## PtZn$_{3}$ (Cm, #8)
r2SCAN meta-GGA results
shear modulus: 57 GPa
elastic modulus (E): 151 GPa